* gas-phase dissociative ionization e⁻ + Nb(NtBu)(OH) → Nb(NtBu)⁺ + OH + 2 e⁻: CCSD(T)//ωB97X-D3(BJ) (remark: not checked against measurements; a ground state's spin is unsure) thermodynamic energy threshold E_thr at 0 K 11.36 eV
* hexagonal GaN (P63mc) with Zr substituting for 2.78% of the Ga atoms (1.2×10²¹ cm⁻³), periodic array of neutral dopants, at the undoped r2SCAN lattice, no spin-orbit coupling: TASK on r2SCAN geometries (remark: not checked against measurements) EF − EC (rigid-band approximation, undoped host at the same electron concentration) 1.325 eV, g(EF) of the undoped host in the rigid-band model at equal electron concentration 2e+21 per eV per cm³
* Ga-Zn-O in the amorphous phase (Ga:Zn at. ratio 1:1), O atom (bonded to 2 Ga and 1 Zn; to 2 Ga and 2 Zn without the defect; 3.12 Å from the defect) at an O vacancy (charge +2; the missing O was bonded to 1 Ga and 3 Zn; nearest metals Ga at 2.2 Å, Zn at 2.7 Å, Zn at 2.8 Å, Zn at 2.8 Å and Zn at 3.1 Å): r2SCAN meta-GGA (remark: not checked against measurements; a learned potential made the glass; includes a lasting rearrangement of the glass; without the cell's charged background, about 0.2 eV higher per unit of positive charge; with the core hole its sign may differ) initial-state ΔBE(O 1s) vs. the O mean in the defect-free film -0.28 eV, initial-state ΔBE(O 1s) vs. the same atom without the defect -0.49 eV
* bare CoSi2(111), ending in a Si-Co-Si trilayer, ordered monolayer of the carboxylic acid C13H26O2 (R-COOH → RCOO* + ½ H2, R = dodecyl), 5.47 molecules per nm², 2 per cell: optB88-vdW on rev-vdW-DF2 geometries (remark: not checked against measurements; includes a rearrangement of the surface) reaction energy per molecule relative to the uncoated surface and gas-phase molecules (negative = favorable) -1.61 eV
* (101) surface of α-cristobalite SiO2 with 4.9 Q³ silanols/nm², band of the wag of CH2 bonded to two C (mixed with the C-C stretch of CH bonded to two C and Ru; bend of CH bonded to two C and Ru; one mode per cell) at the reacting site before the step O-Ru(EtCp)* + N2H4 → O-Ru(NHNH2)* + EtCpH (earlier: Ru(EtCp)(dmpd) binds at O-H and loses dmpd as Hdmpd; dmpd = 2,4-dimethylpentadienyl), 1.6 nm² cell: DFT (PBEsol) (remark: not checked against measurements; another conformer than in r2SCAN+rVV10) IR intensity per cell from the dynamic dipole normal to the surface 1.6 km/mol
* cubic BN (F-43m) with Se on 1.56% of the N sites (1.3×10²¹ cm⁻³), periodic array of neutral dopants, at the undoped r2SCAN lattice, no spin-orbit coupling: r2SCAN meta-GGA (remark: not checked against measurements) doping-induced valence band edge shift (aligned at the host cores) 0.076 eV, spectral weight retained by the valence band edge 92 %, atom-projected weight of Se at the valence band edge EV 5.5 %, ΔEC on doping (host-core aligned) -0.129 eV, spectral weight retained by the conduction band edge 99 %, proportion of the CBM wavefunction residing on Se 3.5 %
* the gas-phase protolysis WHF5 + H2 → WH2F4 + HF: CCSD(T)//ωB97X-D3(BJ) (remark: the same calculation in ωB97M-V missed its lab check on activation energies; its basis overbinds saddles with such heavy atoms, so the barrier is probably too low) 298 K activation enthalpy for the singlet channel measured from the separated-reactant asymptote 105.5 kJ mol⁻¹
* hydroxylated wurtzite ZnO(10-10), with 3.0 terminal OH, 3.0 bridging OH and 3.0 H2O per nm² of surface, Mg atom (in C5H5Mg; bonded to 5 C, and to 3 O of the surface) of the adsorbed product of the step O-H* + MgCp2 → O-Mg(C5H5)* + CpH, coverage 0.75 per nm²: r2SCAN ΔSCF on r2SCAN+rVV10 geometries (remark: its lab check passed, but had no case like this; its calibration, in a metal, may not carry over; the product may have lower forms) Mg 2p3/2 core ionization energy (relative to the vacuum level of the surface with no adsorbate, calibrated using one experimental peak) 54.81 eV
* RuAl (Pm-3m), randomly placed Ru atoms on Al sites, 6.1 per 100 lattice sites, or 12% of the Al sites, begun with parallel moments, atoms at rest, averaged over directions: PBEsol + Kubo-Greenwood spin-up residual resistivity (spin parallel to the initial moments) 98 μΩ cm, single-spin-channel residual resistivity ρ0 (spin antiparallel to the initial magnetisation) 90 μΩ cm
* unmodified ruthenium (0001), ordered monolayer of the phosphonic acid C12H27O3P (R-PO(OH)2 → RPO3H* + ½ H2, R = dodecyl), 3.97 molecules per nm², 1 per cell: r2SCAN+rVV10 on rev-vdW-DF2 geometries (remark: not checked against measurements) reaction energy per molecule relative to the uncoated surface and gas-phase molecules (negative = favorable) -3.27 eV, work function of the surface without the monolayer 5.17 eV
* an isolated pair of neutral Re and Os atoms, lowest electronic state found, relative to the separate atoms: scalar-relativistic MP2 (remark: not checked against measurements; lacks spin-orbit coupling, which matters here) interatomic potential energy U(r) at r = 1.1 Å 171.3 eV, interatomic potential energy U(r) at r = 1.2 Å 102.1 eV, interatomic potential energy U(r) at r = 1.3 Å 59.39 eV, interatomic potential energy U(r) at r = 1.4 Å 32.65 eV
* the aqueous cleavage of the Si-O bond of Si(OH)3-OH by HF2⁻, 6 further explicit waters, etchant at 1 mol/L, associative path: ωB97M-V/SMD//B3LYP-D4 (remark: this method missed its lab check) reactant-complex free energy at 25 °C, referenced to the free reactants 21.9 kJ mol⁻¹, free energy of the Si–F bond-forming transition state TS1 relative to the isolated reactants at 25 °C 53.0 kJ mol⁻¹, relative Gibbs energy of intermediate 1 (adduct, 25 °C, separated reactants = 0) 42.8 kJ mol⁻¹, second-intermediate free energy referenced to the free reactants (adduct, 25 °C) 23.2 kJ mol⁻¹, free energy of the third transition state (Si-O bond breaking) with respect to the isolated reactants at 25 °C 27.7 kJ mol⁻¹, ΔG(separated reactants → product complex) at 25 °C -1.9 kJ mol⁻¹
* O vacancy near the interface of HfO2/SiO2 on Si(001) (model 2), 1.0 Å into the amorphous SiO2 from interface 3, the second interface of SiO2 with HfO2, at a site bonded to 2 Si, Fermi level at the VBM of Si, against O2 molecules: HISS (remark: one site in one model; not converged with the cell's size; not checked against measurements) ΔEf, charge state +2 6.11 eV
* a-InGaZnO4 with 6.9 surface OH sites per nm², band of the O-H stretch of OH bonded to Ga (one mode per cell) at the reacting site before the step O-H* + MoO2Cl2 → O-MoO2Cl* + HCl, 1.2 nm² cell: DFT (PBEsol) (remark: not checked against measurements; one small patch, and a learned potential made the glass) IR intensity per cell from the dynamic dipole normal to the surface 11 km/mol
* monoclinic gallium oxide, defect pair of a substitutional titanium impurity at the gallium site and a substitutional germanium impurity at the gallium site, charge +1, spin 1/2, on the Ga site with 4 O at a mean 1.84 Å and the Ga site with 6 O at a mean 2.00 Å, about C1 symmetry, nucleus: Ti with 6 O at 1.96 to 2.13 Å, part of the defect and with the most spin: HSE06 hybrid DFT ∫(ρ↑ − ρ↓) dV over the atom's Voronoi cell 0.903 electrons, local s-channel spin population (PAW-sphere projection) 0.006 electrons, spin-up minus spin-down p occupation in the atom's PAW sphere 0.007 electrons, d contribution to the site's PAW-sphere spin magnetisation 0.874 electrons
* hexagonal gallium nitride, defect pair of a substitutional lithium impurity at the gallium site and a substitutional boron impurity at the gallium site, charge -1, spin 1/2, about C1 symmetry: HSE06 hybrid DFT summed spin population Σρ(B) -0.01 electrons, summed spin population Σρ(Ga) 0.00 electrons, summed spin population Σρ(Li) 0.02 electrons, summed spin population Σρ(N) 1.00 electrons